Crystal; Space group; System; Method; Remark; Result
c-Si; -; complex of a substitutional Zn dopant and interstitial Fe (Zn_Si–Fe_i), charge 0, spin 2, about Cs symmetry, nucleus: Fe with 1 Zn at 2.41 Å and 9 Si at 2.48 to 2.91 Å, part of the defect and with the most spin; HSE06; "transition-metal guests' couplings missed their lab check; the orbital term is left out, and may be large"; "principal ⁵⁷Fe hyperfine value (smallest in size) -6.58 MHz; principal ⁵⁷Fe hyperfine value (middle in size) -10.9 MHz; principal ⁵⁷Fe hyperfine value (largest in size) -17.9 MHz; core-polarization part of the isotropic ⁵⁷Fe hyperfine coupling -25.9 MHz"
first transition state in the aqueous cleavage of the Ge-O bond of Ge(OH)3-OSiH3 (a cluster model of SiGe's oxide) by acid hydrolysis with H3O⁺; -; "3 further explicit waters, etchant at 1 mol/L, associative path; at this point: Ge-O forms"; B3LYP-D4/C-PCM; -; "Ge-O distance (bond to the leaving group) 1.792 Å; magnitude of the imaginary frequency 57 cm-1; Ge-O distance (forming bond) 2.565 Å; angle between the forming bond and the bond to the leaving group 179 degrees"
elementary step cyclo[C(C(CH3)2)CHCHC(CH3)CHCH]* + O* -> cyclo[C(C(CH2)(CH3))CHCHC(CH3)CHCH]* + OH* on the Ru(0001) surface; -; -; harmonic transition-state theory on rev-vdW-DF2; this method missed its lab check on barriers; "log10 of the forward rate constant in s⁻¹ (200 °C, per site at unit coverages) -1.9; log10 of the forward rate constant in s⁻¹ (300 °C, per site at unit coverages) 0.7; log10 of the forward rate constant in s⁻¹ (400 °C, per site at unit coverages) 2.5; log10 of the backward rate constant in s⁻¹ (300 °C, per site at unit coverages) 2.1"
orthorhombic PtSi; Pnma, no. 62; interstitial B (B_i); RPBE; "not checked against measurements; the crystal distorts easily, so it may depend on the cell; a host atom left its site as it relaxed"; "formation energy relative to that of B's most stable site (extreme Pt-rich limit, where a native defect costs no energy) 1.77 eV; formation energy relative to that of B's most stable site (extreme Si-rich limit, where a native defect costs no energy) 1.78 eV; formation energy relative to that of B's most stable site (chemical potentials midway between their two extremes) 1.49 eV"
C in the asymmetric 52.2° Σ75 GB with boundary planes (3 -4 0) and (2 -11 10) in CsCl-structure RuAl; -; energetically lowest configuration sampled, 3.0 solute atoms per square nanometre; r2SCAN; "not checked against measurements; the solute changed the boundary's structure"; segregation energy from its most stable site in bulk RuAl (negative if bound) (mean per solute atom) -1.37 eV
gas-phase reaction Ca(nacnac)2 → Ca(nacnac) + nacnac; -; nacnac: N,N'-dimethyl-2,4-pentanediiminato; ωB97M-V//PBE0-D3(BJ); not checked against measurements; "bond dissociation enthalpy at 298 K 429.3 kJ/mol; Gibbs energy of reaction at 298 K and 1 bar 368 kJ/mol; Gibbs energy of reaction at 500 K and 1 bar 324 kJ/mol; Gibbs energy of reaction at 700 K and 1 bar 280 kJ/mol"
CN⁻ binding to [Fe(H2O)6]³⁺ in water (giving [Fe(CN)(H2O)5]²⁺ + H2O); -; ligand, in any protonation state: cyanide; r²SCAN-D4/SMD//B3LYP-D4 with 12 explicit outer waters; "the same calculation in ωB97M-V/SMD missed its lab check; the method's mean absolute error on like measurements is 1.9 log units; a structure keeps a stray imaginary mode"; log10 of the binding constant at 25 °C 6.9
reaction Ti(N(CH3)2)2(NH3)* → Ti(N(CH3)2)2* + NH3* on N/Ti-terminated TiN(100); -; -; harmonic transition-state theory on r²SCAN+rVV10//rev-vdW-DF2; the same calculation in rev-vdW-DF2 missed its lab check on barriers; "log10 of the forward rate constant in s⁻¹ (200 °C) 7.3; log10 of the forward rate constant in s⁻¹ (300 °C) 8.3; log10 of the forward rate constant in s⁻¹ (400 °C) 8.9; log10 of the backward rate constant in s⁻¹ (300 °C, per site at unit coverages) 7.6"
HF2⁻-induced splitting of GeH(GeH3)2-SiH3 (SiGe model cluster) at its Ge–Si bond under aqueous conditions; -; 3 extra explicit H2O, [etchant] = 1 M, direct route, no adduct; ωB97M-V/SMD//B3LYP-D4; this method missed its lab check; "electronic energy of the reactant complex relative to the separated reactants -24.8 kJ/mol; electronic energy of the intermediate relative to the separated reactants (with the bond broken and a new group on the center) 120.3 kJ/mol; electronic energy of the second transition state relative to the separated reactants (Ge-O forms and 2 H transfers) 136.1 kJ/mol; electronic energy of the product complex relative to the separated reactants -26.3 kJ/mol"
reactant complex of the gas-phase abstraction Ni(acac)2 + H → Ni(CH3C(O)CHC(CH2)O)(acac) + H2; -; "quartet; acac: acetylacetonate"; ωB97X-D3(BJ); -; "C-H distance (bond that the reaction breaks) 1.10 Å; C-H Mayer bond order (bond that the reaction breaks) 0.95; H-H distance (bond that the reaction forms) 3.52 Å; H-H Mayer bond order (bond that the reaction forms) 0.00"
β-Si3N4(0001) with 6.0 NH2 and 6.0 NH per nm²; -; etch step (*N)2(*NH)Si(CH3) + H2O(g) → (*N)2Si(CH3)(OH)···*NH2 (H2O adding across the Si-N back bond (to *NH)), 1.50 nm² cell; r²SCAN+rVV10; charges from the smooth valence density; "total Bader charge of the atoms that came from the gas (at the transition state) -0.19 e; total Bader charge of the atoms that came from the gas (with the products adsorbed) -0.34 e"
Lu-doped polar orthorhombic Hf0.5Zr0.5O2 (Pca2₁) with Lu on 18.8% of cation sites and charge-compensating vacancies on 4.69% of O sites; -; cell and ions relaxed to zero stress, single Hf13Zr13Lu6O61 SQS cell; HSE06; "not checked against measurements; the polar phase is strongly distorted"; "Hill bulk modulus 206 GPa; Hill shear modulus 90 GPa"
bulk MgCl2; R-3m; etch reaction MgCl2(s) + THF(g) → MgCl2(THF)(g); ωB97M-V//r²SCAN+rVV10; only r2SCAN+rVV10 has a lab check's verdict; overall reaction energy per atom removed 1.37 eV
cubic Mo; Im-3m, no. 229; unsupported (111) film with a thickness of 0.73 nm, made, 8 atomic layers thick, top surface covered by an ordered fluorine overlayer at 5.8 atoms nm⁻²; PBEsol on rescaled r²SCAN geometries; -; density of states at the Fermi level (per atom of the conductor) 0.867 states/(eV atom)
reaction of RhCl(CO)2 with CH3OH to form Rh(CH3O)(CO)2 and HCl in the gas phase; -; -; ωB97X-D3(BJ); -; "reaction entropy at 298 K and 1 bar -9.4 J/(mol K); zero-point contribution to the reaction enthalpy -11.1 kJ/mol"
orthorhombic MoN; Pnma, no. 62; vacancy-mediated Si diffusion, replacing molybdenum, paired with a molybdenum vacancy, with b < c < a; PBEsol on r²SCAN geometries; "the same calculation in r2SCAN missed its lab check; the perfect host can distort, which makes this less sure; a structure wasn't relaxed in its final electronic state; may not be converged with the cell's size"; activation energy of diffusion at a fixed vacancy concentration 2.36 eV
gaseous BiOF; -; name: fluorooxobismuth; PBE0-D3(BJ)//ωB97X-D3(BJ); not checked against measurements; "vertical ionization energy 10.22 eV; adiabatic ionization energy 9.79 eV; vertical electron affinity 1.63 eV; adiabatic electron affinity 1.84 eV; anion vertical detachment energy 1.94 eV"
gas-phase addition reaction of VOCl3 with NH3 giving V(NH2)(OH)Cl3; -; -; ωB97M-V//ωB97X-D3(BJ); -; "Eckart tunneling factor at the highest transition state (100 °C) 2.8; Eckart tunneling factor at the highest transition state (200 °C) 1.8; Eckart tunneling factor at the highest transition state (300 °C) 1.5; Eckart tunneling factor at the highest transition state (400 °C) 1.3"
rupture of the Si–N linkage of Si(NH2)2F–NHSiH3 (a molecular model of silicon nitride) on reaction with the F⁻ ion in water; -; 1 further explicit water, etchant at 1 mol/L, associative path; DLPNO-CCSD(T)/CBS//B3LYP-D4 plus ωB97M-V/SMD solvation; "this method missed its lab check; with so few waters the separated reactants lie too high, so the etchant seems too reactive"; "Gibbs energy of the reactant complex relative to the separated reactants (25 °C) 12.7 kJ/mol; Gibbs energy of the first transition state relative to the separated reactants (Si-F forms, 25 °C) 26.8 kJ/mol; Gibbs energy of the intermediate relative to the separated reactants (adduct, 25 °C) -27.9 kJ/mol; Gibbs energy of the second transition state relative to the separated reactants (Si-N breaks and H transfer, 25 °C) 60.0 kJ/mol; Gibbs energy of the product complex relative to the separated reactants (25 °C) -45.3 kJ/mol"
the gas-phase dissociation SnH3(NCO)⁺ → SnH3 + NCO⁺; -; -; ωB97M-V//ωB97X-D3(BJ); not checked against measurements; dissociation energy at 0 K 5.45 eV
thermal ALD of NiSi2 on Si-terminated NiSi2(111) from Ni(CH2CHCH2)2, then Si2Cl6, then H2; -; doses: 10 Pa for 2 s then 100 Pa for 10 s then 100 Pa for 10 s, with 5 s purges; a mean-field microkinetic model on rev-vdW-DF2 (worse than guessing on published processes); "this model missed its lab check; growth from the precursor alone may be false; the model has no sink for the precursor's carbon, so any that stays limits growth; saturation is unsure, as dense layers rebuild the surface; unlimited, CVD-like growth from an endless supply of gas, off the film's composition, with solid C favoured"; "net Ni growth per cycle (300 °C) 8.5 atoms/nm²; net Si growth per cycle (300 °C) 0.014 atoms/nm²; net Ni growth per cycle (400 °C) 800 atoms/nm²; net Si growth per cycle (400 °C) 0.27 atoms/nm²"
a shorted capacitor of wurtzite AlN (0001) between RuO2-ended SrRuO3(001) electrodes; -; 8 cation planes thick, cubic perovskite SrRuO3 strained to fit the film, single domain; PBEsol with a finer k-mesh on r²SCAN+rVV10 geometries; "the same calculation in r2SCAN+rVV10 missed its lab check; an electrode reconstructed; an interface reacted; sensitive to spin; includes any change in the interface's bonding"; change in the electron barrier on polarization switching (pointing away from the electrode minus toward it) 0.75 eV
β-Ga2O3; C2/m; C on O's site next to F on O's site, charge 0, spin 1/2, on the O site with 3 Ga at a mean 1.91 Å and the O site with 3 Ga at a mean 1.87 Å, about C1 symmetry, nucleus: F with 2 Ga at 1.89 to 2.14 Å, part of the defect, 2.99 Å from the atom with the most spin; PBEsol on HSE06 geometries; "this charge is never the stable one; in a test radical the isotropic part was over 25% off the all-electron value"; "isotropic ¹⁹F hyperfine coupling a 12.9 MHz; axial ¹⁹F hyperfine coupling b (A∥ = a + 2b) 8.25 MHz"
SiCl(CH3)3 on the (111) surface of copper; -; -; detailed balance with unit sticking on optB88-vdW//rev-vdW-DF2; the same calculation in rev-vdW-DF2 missed its lab check on binding energies; "log10 of the desorption rate constant in s⁻¹ (200 °C) 10.2; log10 of the desorption rate constant in s⁻¹ (300 °C) 11.1; log10 of the desorption rate constant in s⁻¹ (400 °C) 11.7"